Relaxed structures from a DFT study of interstitial O near the interface of Hf0.5Zr0.5O2/SiO2 on Si(001)

They can include metastable forms and reference structures, such as a clean host or a free molecule. Learned potentials proposed many of the starting structures, and made any amorphous part.

A periodic cell (H4Hf17O131Si122Zr16, charge +1, net moment 1 μB), relaxed in r2SCAN:
290
Lattice="10.8885 0 0 0 10.8885 0 1.0861 -0.355 38.0228" pbc="T T T"
O 2.824 2.774 0.161
O 8.29 8.156 0.209
Si 9.441 9.303 0.233
Si 4.01 3.891 0.263
Si 1.568 1.765 0.4
Si 1.987 7.077 0.357
Si 4.081 9.427 0.386
Si 7.494 1.835 0.543
Si 7.184 6.998 0.473
Si 9.166 3.619 0.575
Si 0.221 8.181 1.53
Si 2.808 0.088 1.601
Si 5.655 2.818 1.639
Si 8.466 0.06 1.7
Si 3.011 5.5 1.716
Si 5.609 8.232 1.717
Si 0.074 2.803 1.84
Si 8.294 5.417 1.786
Si 4.246 1.42 2.953
Si 1.535 4.197 3.046
Si 9.761 6.834 2.976
Si 1.503 9.572 2.977
Si 7.007 9.615 3.013
Si 6.902 4.145 3.14
Si 4.319 6.85 3.109
Si 9.756 1.337 3.178
Si 8.374 8.212 4.346
Si 5.603 0.069 4.364
Si 8.32 2.749 4.433
Si 2.901 2.779 4.361
Si 0.187 5.529 4.426
Si 2.884 8.233 4.375
Si 0.228 -0.012 4.479
Si 5.618 5.511 4.52
Si 4.253 9.592 5.742
Si 1.572 1.418 5.766
Si 6.945 1.405 5.762
Si 4.219 4.127 5.78
Si 9.702 4.138 5.757
Si 1.538 6.886 5.764
Si 7.025 6.891 5.777
Si 9.7 9.539 5.773
Si 8.323 0.037 7.099
Si 2.914 0.064 7.144
Si 5.601 2.775 7.123
Si 11.07 2.774 7.121
Si 2.877 5.513 7.126
Si 8.361 5.51 7.14
Si 5.625 8.238 7.124
Si 11.056 8.2 7.148
Si 9.673 1.407 8.448
Si 4.27 1.429 8.504
Si 1.525 4.161 8.483
Si 6.958 4.154 8.457
Si 4.256 6.859 8.476
Si 9.71 6.853 8.527
Si 1.527 9.575 8.473
Si 6.987 9.59 8.491
Si 11.006 0.02 9.809
Si 2.914 2.83 9.836
Si 8.314 2.791 9.803
Si 2.897 8.224 9.841
Si 5.645 0.075 9.852
Si 5.611 5.498 9.852
Si 11.063 5.488 9.889
Si 8.327 8.217 9.871
Si 1.506 1.419 11.051
Si 6.968 1.476 11.208
Si 9.648 4.124 11.191
Si 6.96 6.85 11.22
Si 1.537 6.876 11.225
Si 4.298 9.575 11.17
Si 4.269 4.171 11.263
Si 9.653 9.589 11.252
Si 2.892 0.111 12.382
Si 11.022 2.686 12.445
Si 8.274 0.109 12.588
Si 5.626 2.795 12.646
Si 8.303 5.483 12.592
Si 2.925 5.572 12.622
Si 5.627 8.22 12.602
Si 11.045 8.219 12.596
Si 1.499 4.074 13.715
Si 1.621 9.632 13.754
Si 9.749 1.342 13.93
Si 4.181 1.386 13.87
Si 9.722 6.803 13.948
Si 6.983 4.14 14.046
Si 6.832 9.745 13.978
Si 4.242 6.96 14.06
Si 2.565 2.546 15.076
Si 10.925 5.187 15.093
O 7.905 9.201 15.105
Si 0.515 0.186 15.213
Si 8.706 2.977 15.22
Si 3.25 8.816 15.226
Si 4.981 10.524 15.197
Si 5.847 5.799 15.344
O 1.501 1.425 15.62
Si 8.372 7.74 15.622
O 9.813 4.106 15.69
O 7.045 6.821 15.755
H 0.824 5.821 16.172
O 3.097 3.299 16.409
O 8.194 2.182 16.546
H 5.367 0.066 16.57
O 11.203 10.233 16.609
O 2.49 8.659 16.691
O 5.136 5.421 16.754
O 8.996 7.925 17.095
Si 1.303 9.352 17.586
O 6.565 3.602 17.913
Si 2.666 3.326 17.975
Si 7.907 2.705 18.059
O 1.139 3.897 18.097
O 10.169 5.832 18.084
Si 5.366 4.658 18.159
Si 9.9 7.404 18.327
O 11.3 8.212 18.299
O 9.304 3.402 18.543
O 2.764 1.841 18.572
O 3.893 4.164 18.647
Si 10.597 4.4 18.717
O 1.999 10.247 18.73
O 7.449 1.507 19.013
O 5.959 5.595 19.335
Si 2.131 0.745 19.566
O 9.086 7.646 19.722
O 0.639 1.288 19.936
O 6.721 10.058 20.015
Si 7.583 0.535 20.292
O 10.834 4.646 20.283
O 9.189 0.264 20.424
Si 6.42 5.208 20.847
O 3.003 0.565 20.904
Si 10.442 1.023 21.084
O 7.88 4.57 21.085
Si 9.258 7.979 21.303
Hf 6.045 8.8 21.358
O 5.34 4.154 21.481
O 6.412 6.674 21.554
O 10.428 8.967 21.593
O 7.15 1.186 21.695
O 3.309 5.741 21.717
O 10.056 2.391 21.935
Zr 9.764 4.449 21.877
O 4.19 8.223 21.94
O 7.911 8.575 22.095
O 2.905 3.124 22.198
Si 3.942 4.346 22.243
O 9.411 6.593 22.18
O 1.591 7.665 22.196
O 11.09 0.277 22.372
Si 3.061 7.166 22.425
O 5.448 10.269 22.619
Hf 3.197 1.036 22.821
O 11.345 4.782 23.198
Zr 0.735 9.217 23.166
O 2.625 9.958 23.318
Zr 7.623 6.633 23.408
Hf 6.63 0.842 23.587
O 4.945 1.934 23.617
O 1.641 1.805 23.786
O 3.884 4.568 23.905
O 6.498 5 23.871
Hf 10.476 1.532 23.991
O 8.897 4.85 23.995
O 8.453 1.957 24.056
O 3.378 7.178 24.099
O 5.911 7.603 24.115
Hf 1.89 3.813 24.232
Zr 4.472 9.188 24.179
O 11.518 7.817 24.731
Zr 10.47 6.011 24.799
O 10.661 10.615 24.797
O 8.768 7.456 24.864
O 6.285 10.14 24.936
Hf 5.066 5.912 25.041
O 3.748 0.319 25.117
Zr 7.551 3.6 25.086
O 11.025 3.061 25.31
O 1.431 5.457 25.527
O 6.614 1.664 25.599
Zr 4.571 2.201 25.791
O 2.732 3.004 25.974
O 5.62 4.016 25.992
Hf 2.183 7.303 26.079
O 3.738 8.75 26.095
O 6.74 6.259 26.373
O 3.802 6.028 26.581
O 8.652 9.734 26.6
O 9.819 5.977 26.681
Hf 10.554 10.427 26.848
Zr 6.853 10.623 26.824
O 1.482 0.772 26.927
Hf 8.329 7.571 26.861
O 1.292 9.106 26.938
O 8.025 3.732 26.991
Zr 3.049 10.461 26.972
O 9.953 1.455 27.119
Hf 0.945 2.71 27.214
O 4.738 0.869 27.416
O 6.538 8.775 27.634
Zr 6.518 4.912 27.958
O 1.91 6.853 28.117
O 9.981 7.906 28.123
O 7.309 1.115 28.262
O 10.415 3.904 28.281
O 2.257 3.741 28.407
Hf 8.902 2.488 28.471
O 4.916 3.637 28.502
Zr 3.375 5.449 28.568
O 8.046 6.159 28.623
Hf 9.977 5.842 28.836
O 5.23 6.384 28.936
O 10.624 10.32 28.942
O 2.791 9.684 28.958
Zr 0.844 8.498 29.062
Zr 5.623 1.862 29.273
O 0.915 1.846 29.44
O 7.306 3.447 29.484
Hf 5.787 8.313 29.467
O 5.423 10.448 29.728
O 3.74 1.48 29.971
O 11.089 6.913 30.218
Hf 2.356 2.933 30.29
O 9.262 1.864 30.372
O 2.916 5.075 30.466
O 7.394 8.186 30.462
Hf 3.62 10.342 30.598
Zr 10.891 0.471 30.677
O 9.547 4.667 30.811
O 4.424 8.451 30.983
O 0.921 9.349 30.987
O 5.841 2.502 31.335
Zr 7.92 3.238 31.492
O 1.98 0.853 31.693
O 1.043 3.67 31.731
Si 10.575 4.499 32.033
Si 7.714 8.403 32.028
O 3.487 3.343 32.17
O 7.077 4.951 32.156
Hf 11.165 7.849 32.219
O 2.396 7.205 32.348
O 9.174 7.845 32.306
O 9.883 0.101 32.404
O 7.464 9.953 32.394
Si 4.831 2.588 32.607
Zr 2.512 5.166 32.555
O 7.792 1.704 32.745
O 11.221 5.802 32.723
O 3.227 9.831 32.788
O 6.503 7.6 32.858
Si 8.401 0.241 33.022
O 4.284 1.108 33.019
Hf 4.064 7.948 33.032
Si 2.768 0.468 33.082
O 9.753 3.593 33.146
O 4.732 5.943 33.052
Si 6.378 5.948 33.181
O 5.437 3.331 33.932
O 11.211 8.719 34.011
O 1.934 0.776 34.4
O 2.422 5.21 34.528
O 8.234 0.059 34.648
O 7.19 5.835 34.596
Si 9.975 3.443 34.797
O 3.414 7.633 34.907
O 11.499 2.887 35.148
O 8.784 2.516 35.345
O 9.261 7.474 35.334
O 3.475 2.557 35.426
O 9.639 4.915 35.369
Si 10.756 8.152 35.435
Si 1.947 1.964 35.508
Si 5.1 2.818 35.45
Si 8.49 6.066 35.545
Si 2.438 6.479 35.525
Si 7.794 1.255 35.636
O 6.184 1.595 35.626
O 11.824 7.008 35.851
O 5.421 3.839 36.692
O 10.789 9.256 36.669
O 1.846 1.29 36.987
O 2.87 5.907 36.995
O 8.136 0.801 37.146
O 7.867 6.01 37.052
H 5.808 9.643 37.197
H 10.756 3.699 37.281
O 4.078 7.937 37.959

A periodic cell (H4Hf17O131Si122Zr16, charge -1, net moment 1 μB), relaxed in r2SCAN:
290
Lattice="10.8885 0 0 0 10.8885 0 1.0861 -0.355 38.0228" pbc="T T T"
O 2.86 2.743 0.168
O 8.324 8.129 0.21
Si 9.476 9.278 0.243
Si 4.044 3.865 0.282
Si 1.599 1.741 0.424
Si 2.021 7.062 0.362
Si 4.12 9.407 0.431
Si 7.214 6.978 0.492
Si 7.524 1.81 0.561
Si 9.198 3.595 0.607
Si 0.258 8.164 1.537
Si 2.841 0.07 1.631
Si 8.505 0.035 1.711
Si 5.69 2.798 1.656
Si 3.044 5.481 1.72
Si 8.324 5.401 1.806
Si 5.65 8.209 1.751
Si 0.114 2.782 1.864
Si 4.288 1.4 2.991
Si 9.801 6.817 3.005
Si 1.54 9.547 3.01
Si 1.577 4.18 3.08
Si 4.354 6.822 3.139
Si 7.053 9.594 3.053
Si 9.793 1.314 3.205
Si 6.94 4.121 3.169
Si 5.649 0.05 4.4
Si 2.947 2.765 4.395
Si 2.927 8.211 4.404
Si 8.423 8.191 4.384
Si 0.271 -0.028 4.509
Si 8.362 2.728 4.461
Si 0.232 5.516 4.456
Si 5.661 5.489 4.55
Si 1.621 1.399 5.81
Si 6.994 1.387 5.811
Si 4.269 4.108 5.829
Si 9.749 4.12 5.797
Si 1.583 6.872 5.809
Si 7.075 6.862 5.824
Si 9.75 9.525 5.819
Si 4.301 9.569 5.785
Si 8.379 0.023 7.147
Si 2.969 0.048 7.189
Si 0.231 2.76 7.161
Si 5.652 2.758 7.176
Si 2.929 5.502 7.167
Si 8.411 5.481 7.194
Si 0.223 8.194 7.196
Si 5.68 8.219 7.165
Si 9.733 1.394 8.51
Si 1.578 4.15 8.529
Si 7.019 4.115 8.537
Si 4.313 6.843 8.529
Si 1.589 9.565 8.54
Si 7.041 9.575 8.543
Si 4.323 1.411 8.568
Si 9.761 6.845 8.575
Si 11.077 0.024 9.879
Si 5.708 0.056 9.915
Si 8.371 2.741 9.898
Si 2.961 2.82 9.892
Si 5.664 5.478 9.908
Si 11.123 5.489 9.928
Si 2.974 8.219 9.904
Si 8.382 8.21 9.93
Si 1.564 1.427 11.15
Si 9.715 4.124 11.237
Si 7.038 1.397 11.332
Si 4.33 4.144 11.328
Si 7.003 6.842 11.279
Si 1.615 6.863 11.273
Si 4.37 9.574 11.26
Si 9.724 9.585 11.314
Si 2.985 0.14 12.476
Si 11.066 2.72 12.536
Si 8.358 5.468 12.632
Si 11.135 8.228 12.628
Si 5.694 2.765 12.723
Si 2.987 5.552 12.681
Si 5.699 8.209 12.698
Si 8.353 0.023 12.756
Si 1.564 4.087 13.819
Si 1.662 9.687 13.813
Si 9.762 6.84 13.946
Si 4.29 1.367 14.022
Si 9.733 1.438 14.021
Si 7.061 4.111 14.096
Si 4.29 6.94 14.133
Si 7.027 9.526 14.199
Si 2.672 2.597 15.222
Si 10.96 5.246 15.154
Si 0.537 0.307 15.26
Si 3.289 8.825 15.288
Si 5.124 10.442 15.304
Si 5.921 5.767 15.449
Si 8.297 7.891 15.466
O 1.591 1.469 15.72
Si 8.705 3.009 15.714
O 9.889 4.162 15.768
O 7.12 6.815 15.787
H 0.869 5.951 16.183
O 3.155 3.408 16.543
O 11.202 10.277 16.587
H 5.415 -0.022 16.703
O 2.5 8.698 16.741
O 9.174 1.767 16.813
O 7.566 3.454 16.915
O 5.232 5.462 16.87
O 9.025 8.155 16.912
Si 1.321 9.469 17.589
Si 8.342 2.519 18.037
O 1.067 4.092 18.034
O 10.071 5.972 18.031
Si 2.629 3.646 18.07
Si 9.848 7.57 18.196
O 11.266 8.361 18.314
Si 5 5.569 18.469
O 2.066 10.491 18.595
O 3.556 4.822 18.707
O 2.767 2.219 18.818
O 9.427 3.454 18.821
Si 10.594 4.599 18.757
O 7.426 1.592 18.989
O 5.126 7.101 19.035
O 6.154 4.709 19.234
O 8.957 7.793 19.549
Si 2.099 0.935 19.553
O 11.429 1.298 19.848
O 6.619 9.999 19.878
Si 7.475 0.468 20.213
O 10.897 4.932 20.295
O 9.106 0.249 20.358
Hf 5.888 8.198 20.54
Si 6.446 4.731 20.831
O 2.881 0.635 20.912
Si 10.37 1.002 21.017
O 7.879 4.168 21.234
Si 9.071 7.947 21.167
O 6.388 6.295 21.329
O 5.243 3.899 21.546
O 7.043 1.084 21.632
O 3.402 5.762 21.654
O 10.207 8.887 21.674
Zr 9.792 4.436 21.83
O 4.347 8.238 21.836
O 7.598 8.372 21.78
O 10.076 2.378 21.888
O 9.244 6.516 21.963
O 1.686 7.789 21.98
O 2.781 3.165 22.25
O 11.011 0.23 22.295
Si 3.883 4.332 22.27
Si 3.119 7.214 22.304
O 4.95 -0.199 22.709
Hf 3.223 1.012 22.824
Zr 0.698 9.191 23.083
O 11.324 4.804 23.185
Zr 7.536 6.624 23.267
O 2.545 9.967 23.369
Hf 6.467 0.902 23.52
O 4.894 2.154 23.736
O 1.576 1.769 23.81
O 6.453 4.998 23.819
Hf 10.439 1.513 23.926
O 3.795 4.636 23.907
O 8.868 4.852 23.926
O 8.4 1.987 23.998
O 3.357 7.225 23.973
Zr 4.509 9.226 24.037
O 5.888 7.571 24.067
Hf 1.843 3.776 24.217
O 11.486 7.78 24.616
Zr 10.416 5.983 24.773
O 8.709 7.413 24.775
O 6.327 10.125 24.781
O 10.607 10.602 24.753
Zr 7.528 3.596 25.009
Hf 5.041 5.933 24.997
O 3.734 0.402 25.151
O 10.954 3.072 25.288
O 1.382 5.467 25.52
O 6.583 1.642 25.608
Zr 4.548 2.247 25.861
O 2.679 3.022 25.981
O 5.613 4.058 25.959
Hf 2.158 7.32 25.981
O 3.706 8.769 25.973
O 6.693 6.28 26.364
O 3.763 6.054 26.529
O 8.618 9.711 26.552
Zr 6.821 -0.248 26.719
O 9.749 5.971 26.65
Hf 8.286 7.56 26.785
Hf 10.523 10.42 26.789
O 1.443 0.764 26.912
O 7.987 3.713 26.944
O 1.25 9.089 26.868
Zr 3.029 10.449 26.892
O 9.919 1.442 27.093
Hf 0.899 2.703 27.171
O 4.743 0.798 27.43
O 6.472 8.804 27.588
Zr 6.475 4.883 27.9
O 1.88 6.864 28.058
O 9.943 7.892 28.086
O 7.297 1.059 28.237
O 10.366 3.896 28.259
Hf 8.852 2.475 28.422
O 4.891 3.536 28.391
O 2.201 3.754 28.393
Zr 3.313 5.465 28.505
O 7.997 6.138 28.6
Hf 9.925 5.841 28.799
O 5.183 6.36 28.895
O 2.778 9.65 28.9
O 10.603 10.308 28.907
Zr 11.703 8.488 29.006
Zr 5.604 1.79 29.25
O 0.9 1.84 29.436
Hf 5.751 8.305 29.415
O 7.263 3.419 29.457
O 5.389 10.435 29.761
O 3.706 1.456 29.958
O 11.063 6.91 30.183
O 9.235 1.852 30.335
Hf 2.35 2.932 30.26
O 2.93 5.072 30.434
O 7.354 8.192 30.43
Zr 10.868 0.464 30.634
Hf 3.557 10.312 30.563
O 9.523 4.65 30.81
O 4.389 8.422 30.948
O 0.937 9.34 30.945
O 5.823 2.481 31.326
Zr 7.899 3.22 31.452
O 1.958 0.838 31.695
O 1.04 3.678 31.702
Si 10.565 4.491 32.021
Si 7.7 8.404 31.99
O 3.48 3.338 32.158
O 7.08 4.932 32.16
Hf 11.16 7.847 32.181
O 2.386 7.197 32.33
O 9.167 7.856 32.255
O 9.876 0.086 32.377
O 7.454 9.95 32.383
Zr 2.505 5.161 32.523
Si 4.821 2.578 32.602
O 7.798 1.7 32.73
O 11.209 5.803 32.698
O 6.508 7.592 32.837
O 3.224 9.821 32.773
Si 8.4 0.235 33.006
O 4.268 1.108 33.032
O 4.738 5.937 33.04
Hf 4.064 7.939 32.996
Si 2.759 0.458 33.074
O 9.78 3.578 33.153
Si 6.384 5.941 33.175
O 5.432 3.317 33.932
O 11.2 8.697 33.991
O 1.941 0.759 34.409
O 2.434 5.207 34.504
O 8.244 0.055 34.636
O 7.195 5.838 34.596
Si 9.993 3.432 34.801
O 3.423 7.63 34.882
O 11.515 2.871 35.168
O 8.802 2.503 35.345
O 9.27 7.461 35.333
O 3.488 2.541 35.44
O 9.643 4.902 35.374
Si 10.767 8.136 35.426
Si 1.963 1.942 35.524
Si 5.113 2.803 35.455
Si 2.457 6.473 35.508
Si 7.814 1.244 35.639
O 6.204 1.582 35.625
Si 8.496 6.055 35.552
O 11.838 6.993 35.832
O 5.442 3.815 36.703
O 10.81 9.231 36.67
O 1.873 1.267 37.005
O 2.898 5.916 36.982
O 8.165 0.794 37.149
O 7.882 6.001 37.064
H 10.782 3.673 37.309
H 5.858 9.632 37.25
O 4.124 7.919 37.974

A periodic cell (H4Hf17O131Si122Zr16, charge -2), relaxed in r2SCAN:
290
Lattice="10.8885 0 0 0 10.8885 0 1.0861 -0.355 38.0228" pbc="T T T"
O 2.878 2.702 0.148
O 8.344 8.085 0.2
Si 4.05 3.836 0.295
Si 9.481 9.249 0.262
Si 1.609 1.712 0.425
Si 2.026 7.035 0.37
Si 4.133 9.37 0.444
Si 7.221 6.95 0.506
Si 7.526 1.779 0.571
Si 9.204 3.557 0.619
Si 0.267 8.132 1.55
Si 2.849 0.033 1.634
Si 8.504 -0.002 1.72
Si 5.696 2.762 1.668
Si 3.043 5.445 1.725
Si 8.331 5.364 1.813
Si 5.661 8.173 1.767
Si 0.126 2.742 1.87
Si 4.3 1.356 3.001
Si 9.815 6.772 3.015
Si 1.557 9.506 3.022
Si 1.59 4.134 3.092
Si 4.364 6.777 3.145
Si 7.067 9.548 3.071
Si 9.81 1.267 3.209
Si 6.955 4.078 3.183
Si 5.662 0.001 4.413
Si 2.961 2.717 4.408
Si 8.438 8.141 4.399
Si 2.942 8.163 4.417
Si 8.382 2.677 4.468
Si 0.245 5.466 4.466
Si 0.285 10.813 4.52
Si 5.669 5.443 4.557
Si 1.641 1.346 5.824
Si 7.02 1.331 5.819
Si 4.287 4.056 5.842
Si 9.769 4.062 5.809
Si 1.602 6.816 5.82
Si 7.086 6.806 5.835
Si 4.321 9.514 5.801
Si 9.771 9.47 5.832
Si 2.991 -0.006 7.202
Si 8.4 -0.037 7.163
Si 0.254 2.703 7.179
Si 5.68 2.701 7.178
Si 2.947 5.446 7.184
Si 8.421 5.414 7.198
Si 0.24 8.129 7.207
Si 5.7 8.162 7.184
Si 9.762 1.326 8.528
Si 4.341 6.776 8.549
Si 1.618 9.492 8.543
Si 4.366 1.354 8.571
Si 7.048 4.037 8.557
Si 1.603 4.086 8.553
Si 9.769 6.769 8.575
Si 7.07 9.512 8.566
Si 11.108 -0.056 9.88
Si 5.738 -0.003 9.932
Si 8.398 2.659 9.929
Si 3.022 2.764 9.898
Si 5.697 5.4 9.921
Si 11.124 5.421 9.934
Si 8.398 8.12 9.944
Si 3 8.157 9.915
Si 1.634 1.342 11.118
Si 9.732 4.049 11.27
Si 1.631 6.781 11.26
Si 7.01 6.765 11.312
Si 4.422 9.497 11.271
Si 9.752 9.49 11.312
Si 7.074 1.311 11.385
Si 4.362 4.094 11.366
Si 3.04 0.06 12.473
Si 11.162 2.634 12.478
Si 11.183 8.158 12.623
Si 8.363 5.398 12.672
Si 3.053 5.564 12.687
Si 5.646 8.062 12.735
Si 5.728 2.701 12.767
Si 8.376 10.749 12.78
Si 1.661 4.013 13.754
Si 1.776 9.559 13.822
Si 9.921 1.225 13.915
Si 9.817 6.757 13.944
Si 4.351 1.268 14.042
Si 7.126 3.999 14.18
Si 4.431 6.72 14.24
Si 7.033 9.318 14.222
Si 11.03 5.127 15.083
Si 0.694 0.184 15.199
Si 2.743 2.547 15.206
Si 8.907 2.81 15.225
Si 3.374 8.65 15.257
Si 5.161 10.304 15.297
Si 8.361 7.714 15.525
O 1.655 1.42 15.7
O 9.96 4.008 15.69
H 0.909 5.809 16.148
O 7.489 6.464 16.106
Si 6.588 5.109 16.208
O 3.172 3.389 16.544
O 8.516 1.981 16.601
O 11.283 10.26 16.589
H 5.442 -0.151 16.698
O 2.577 8.661 16.752
O 9.131 8.245 16.886
O 5.231 5.604 16.97
O 7.2 4.027 17.284
Si 1.408 9.448 17.578
Si 8.049 2.807 17.93
Si 2.586 3.669 18.036
O 1.012 4.054 17.98
O 10.08 6.01 17.965
Si 9.907 7.613 18.167
O 11.339 8.364 18.341
Si 4.848 5.698 18.537
O 9.363 3.475 18.624
O 2.106 10.504 18.607
Si 10.537 4.603 18.654
O 3.41 4.921 18.684
O 2.742 2.267 18.839
O 7.276 1.803 18.961
O 4.984 7.231 19.12
O 5.944 4.833 19.364
Si 2.073 0.962 19.536
O 8.987 7.819 19.515
O 11.392 1.305 19.818
O 6.529 10.155 19.878
Si 7.371 0.655 20.163
O 10.8 4.908 20.215
O 9 0.411 20.31
Hf 5.83 8.34 20.551
O 2.823 0.704 20.93
Si 6.37 4.851 20.906
Si 10.302 1.088 20.974
Si 9.062 8.023 21.124
O 7.838 4.305 21.216
O 6.324 6.418 21.391
O 6.953 1.241 21.609
O 10.199 8.974 21.616
O 5.235 3.976 21.671
O 3.385 5.846 21.677
O 7.59 8.47 21.727
Zr 9.757 4.527 21.804
O 10.04 2.472 21.854
O 4.306 8.345 21.875
O 9.233 6.615 21.972
O 1.653 7.86 21.99
O 10.909 0.31 22.277
O 2.743 3.255 22.274
Si 3.847 4.419 22.317
Si 3.089 7.3 22.319
O 4.909 -0.109 22.709
Hf 3.177 1.095 22.822
Zr 11.54 9.276 23.062
O 11.286 4.886 23.176
Zr 7.507 6.729 23.257
O 2.493 10.054 23.372
Hf 6.422 1.007 23.502
O 1.519 1.841 23.796
O 4.843 2.236 23.76
O 6.425 5.104 23.834
Hf 10.387 1.591 23.895
O 3.743 4.728 23.946
O 8.829 4.941 23.929
O 8.354 2.082 23.98
O 3.324 7.312 23.989
Zr 4.473 9.318 24.042
O 5.862 7.671 24.085
Hf 1.793 3.849 24.221
O 11.449 7.864 24.603
O 10.561 -0.203 24.742
Zr 10.377 6.068 24.762
O 8.677 7.504 24.782
O 6.302 10.218 24.765
Zr 7.496 3.688 25.009
Hf 5.016 6.028 25.009
O 3.703 0.468 25.162
O 10.912 3.145 25.286
O 1.339 5.546 25.518
O 6.552 1.726 25.61
Zr 4.52 2.324 25.878
O 2.639 3.084 25.977
O 5.581 4.141 25.96
Hf 2.121 7.396 25.97
O 3.678 8.84 25.982
O 6.66 6.353 26.38
O 3.725 6.131 26.532
O 9.714 6.043 26.646
O 8.589 9.782 26.555
Zr 6.788 -0.177 26.705
Hf 8.254 7.632 26.789
Hf 10.494 10.492 26.775
O 1.412 0.828 26.909
O 7.956 3.781 26.947
O 1.214 9.154 26.866
Zr 3.001 10.515 26.899
O 9.89 1.509 27.094
Hf 0.863 2.766 27.163
O 4.726 0.847 27.431
O 6.443 8.872 27.586
Zr 6.441 4.94 27.904
O 1.84 6.929 28.055
O 9.902 7.953 28.098
O 7.275 1.118 28.231
O 10.337 3.958 28.256
Hf 8.822 2.539 28.423
O 4.866 3.567 28.369
O 2.171 3.816 28.385
Zr 3.268 5.534 28.498
O 7.964 6.191 28.61
Hf 9.891 5.9 28.797
O 5.147 6.412 28.893
O 2.745 9.708 28.906
O 10.576 10.37 28.9
Zr 11.664 8.547 29.006
Zr 5.583 1.837 29.25
O 0.876 1.899 29.433
Hf 5.726 8.357 29.411
O 7.232 3.473 29.461
O 5.368 10.485 29.764
O 3.681 1.504 29.949
Hf 2.332 2.986 30.249
O 11.035 6.958 30.18
O 9.21 1.903 30.33
O 2.914 5.118 30.428
O 7.324 8.229 30.429
Zr 10.845 0.517 30.628
Hf 3.537 10.36 30.565
O 9.499 4.691 30.816
O 4.366 8.468 30.944
O 0.898 9.386 30.944
O 5.801 2.522 31.325
Zr 7.877 3.262 31.456
O 1.937 0.875 31.688
O 1.022 3.721 31.694
Si 10.544 4.526 32.023
Si 7.675 8.443 31.988
O 3.462 3.379 32.151
O 7.06 4.974 32.161
O 9.143 7.897 32.25
Hf 11.136 7.887 32.185
O 2.364 7.237 32.324
O 9.854 0.129 32.366
O 7.431 9.991 32.369
Zr 2.484 5.2 32.52
Si 4.799 2.615 32.603
O 7.776 1.737 32.726
O 11.188 5.841 32.696
O 6.488 7.632 32.842
O 3.197 9.855 32.769
Si 8.378 0.272 32.999
O 4.244 1.14 33.015
O 4.72 5.976 33.034
Hf 4.04 7.975 32.999
Si 2.734 0.492 33.069
O 9.771 3.603 33.153
Si 6.365 5.98 33.18
O 5.413 3.341 33.936
O 11.175 8.722 33.998
O 1.918 0.784 34.404
O 2.425 5.228 34.493
O 8.232 0.076 34.625
O 7.176 5.868 34.597
Si 9.984 3.449 34.805
O 3.403 7.651 34.879
O 11.507 2.891 35.168
O 8.794 2.514 35.34
O 9.252 7.474 35.332
O 3.476 2.556 35.433
O 9.627 4.918 35.37
Si 10.751 8.147 35.434
Si 1.952 1.957 35.533
Si 5.104 2.815 35.462
Si 2.445 6.486 35.511
Si 7.806 1.255 35.643
O 6.196 1.592 35.611
Si 8.479 6.069 35.56
O 11.821 6.996 35.814
O 5.44 3.814 36.712
O 10.806 9.226 36.685
O 1.873 1.264 37.001
O 2.886 5.915 36.973
O 8.161 0.791 37.143
O 7.87 5.996 37.067
H 10.775 3.628 37.313
H 5.874 9.591 37.26
O 4.144 7.879 37.975
